First-principles data

crystal, case, method, remark, result
gaseous AsF2⁻, "singlet, anion of: arsenic difluoride", B2GP-PLYP-D3(BJ)//ωB97X-D3(BJ), -, singlet–triplet electronic energy gap (ET − ES) 0.28 eV
gaseous Ni(PH3), name: (phosphine)nickel, r²SCAN-D4//ωB97X-D3(BJ), -, singlet–triplet electronic energy gap (ET − ES) 0.45 eV
gaseous W(OH)4, name: tetrahydroxotungsten, B2GP-PLYP-D3(BJ)//ωB97X-D3(BJ), -, singlet–triplet electronic energy gap (ET − ES) 0.42 eV
gaseous Nb(OEt)4⁻, "singlet, anion of: tetraethoxoniobium", ωB97M-V//ωB97X-D3(BJ), -, singlet–triplet electronic energy gap (ET − ES) 0.53 eV
gaseous CrOCl3⁺, "singlet, cation of: trichlorooxochromium", B2GP-PLYP-D3(BJ)//ωB97X-D3(BJ), -, singlet–triplet electronic energy gap (ET − ES) 3.66 eV
gaseous Ru(C2H4)(CO)2, name: dicarbonyl(ethylene)ruthenium, PBE0-D3(BJ)//ωB97X-D3(BJ), -, singlet–triplet electronic energy gap (ET − ES) 0.43 eV
gaseous WF3(OH), name: trifluoro(hydroxo)tungsten, ωB97M-V//ωB97X-D3(BJ), -, singlet–triplet electronic energy gap (ET − ES) 0.52 eV
gaseous VCl3(SMe)⁺, "singlet, cation of: trichloro(methanethiolato)vanadium", ωB97M-V//ωB97X-D3(BJ), -, singlet–triplet electronic energy gap (ET − ES) 0.47 eV
gaseous HfH2, name: hafnium dihydride, r²SCAN-D4//ωB97X-D3(BJ), -, singlet–triplet electronic energy gap (ET − ES) 0.12 eV
gaseous WO2, name: tungsten dioxide, B2GP-PLYP-D3(BJ)//ωB97X-D3(BJ), -, singlet–triplet electronic energy gap (ET − ES) 0.22 eV
gaseous RuOF4, name: tetrafluorooxoruthenium, B2GP-PLYP-D3(BJ)//ωB97X-D3(BJ), -, singlet–triplet electronic energy gap (ET − ES) 0.89 eV
gaseous ZrCl2(OtBu)⁻, "singlet, anion of: (tert-butoxo)dichlorozirconium", B2GP-PLYP-D3(BJ)//ωB97X-D3(BJ), -, singlet–triplet electronic energy gap (ET − ES) 0.33 eV
gaseous CClI, name: chloroiodomethylene, PBE0-D3(BJ)//ωB97X-D3(BJ), -, singlet–triplet electronic energy gap (ET − ES) 0.37 eV
gaseous HfCpBr2⁻, "singlet, anion of: dibromo(cyclopentadienyl)hafnium", B2GP-PLYP-D3(BJ)//ωB97X-D3(BJ), a ground state's spin is unsure, singlet–triplet electronic energy gap (ET − ES) 0.15 eV
gaseous BCl(PH3), name: chloro(phosphine)boron, ωB97M-V//ωB97X-D3(BJ), a ground state's spin is unsure; the neutral has a lower form, singlet–triplet electronic energy gap (ET − ES) 0.52 eV
gaseous LaCp, name: (cyclopentadienyl)lanthanum, PBE0-D3(BJ)//ωB97X-D3(BJ), a ground state's spin is unsure, singlet–triplet electronic energy gap (ET − ES) -0.05 eV
gaseous SOF⁻, "singlet, anion of: fluorooxosulfur", PBE0-D3(BJ)//ωB97X-D3(BJ), -, singlet–triplet electronic energy gap (ET − ES) 0.40 eV
gaseous Ir(Me-amd)2⁺, "singlet, cation of: bis(N,N'-dimethylacetamidinato)iridium", r²SCAN-D4//ωB97X-D3(BJ), a ground state's spin is unsure, singlet–triplet electronic energy gap (ET − ES) 0.24 eV
gaseous W(CO)(NO)⁻, "singlet, anion of: carbonyl(nitrosyl)tungsten", B2GP-PLYP-D3(BJ)//ωB97X-D3(BJ), -, singlet–triplet electronic energy gap (ET − ES) 0.70 eV
gaseous RuEt(CO)⁻, "singlet, anion of: carbonyl(ethyl)ruthenium", r²SCAN-D4//ωB97X-D3(BJ), a ground state's spin is unsure, singlet–triplet electronic energy gap (ET − ES) 0.18 eV
gaseous ReO2Cl, name: chlorodioxorhenium, PBE0-D3(BJ)//ωB97X-D3(BJ), -, singlet–triplet electronic energy gap (ET − ES) 0.28 eV
gaseous Ru(OH)3⁻, "singlet, anion of: trihydroxoruthenium", ωB97M-V//ωB97X-D3(BJ), a ground state's spin is unsure, singlet–triplet electronic energy gap (ET − ES) 0.01 eV; relative electronic energy of the quintet (singlet = 0) 0.25 eV
gaseous PdBr2, name: palladium dibromide, ωB97M-V//ωB97X-D3(BJ), -, singlet–triplet electronic energy gap (ET − ES) 0.15 eV
gaseous WOF2, name: difluorooxotungsten, PBE0-D3(BJ)//ωB97X-D3(BJ), -, singlet–triplet electronic energy gap (ET − ES) 0.10 eV
gaseous Fe(CO)2(NO)⁻, "singlet, anion of: dicarbonyl(nitrosyl)iron", B2GP-PLYP-D3(BJ)//ωB97X-D3(BJ), "the triplet is spin-contaminated, so the true gap may differ much; a ground state's spin is unsure", singlet–triplet electronic energy gap (ET − ES) 0.85 eV
gaseous WF2(OH)⁺, "singlet, cation of: difluoro(hydroxo)tungsten", B2GP-PLYP-D3(BJ)//ωB97X-D3(BJ), a ground state's spin is unsure, singlet–triplet electronic energy gap (ET − ES) 0.02 eV
gaseous Ti(OMe)3⁻, "singlet, anion of: trimethoxotitanium", PBE0-D3(BJ)//ωB97X-D3(BJ), more diffuse functions might bind the anion more, singlet–triplet electronic energy gap (ET − ES) 0.11 eV
gaseous Rh(PMe3)⁻, "singlet, anion of: (trimethylphosphine)rhodium", B2GP-PLYP-D3(BJ)//ωB97X-D3(BJ), more diffuse functions might bind the anion more; the ion is at best metastable, singlet–triplet electronic energy gap (ET − ES) 0.65 eV
gaseous MoCp2Br⁻, "singlet, anion of: bromobis(cyclopentadienyl)molybdenum", r²SCAN-D4//ωB97X-D3(BJ), -, singlet–triplet electronic energy gap (ET − ES) 0.35 eV
gaseous Mo(O)Et⁺, "singlet, rearranged, cation of: ethyloxomolybdenum", PBE0-D3(BJ)//ωB97X-D3(BJ), a ground state's spin is unsure, singlet–triplet electronic energy gap (ET − ES) -0.12 eV
gaseous Zr(NEtMe)2, name: bis(ethylmethylamido)zirconium, PBE0-D3(BJ)//ωB97X-D3(BJ), a ground state's spin is unsure, singlet–triplet electronic energy gap (ET − ES) -0.01 eV
gaseous OsMe3⁻, "singlet, anion of: trimethylosmium", B2GP-PLYP-D3(BJ)//ωB97X-D3(BJ), -, singlet–triplet electronic energy gap (ET − ES) 0.41 eV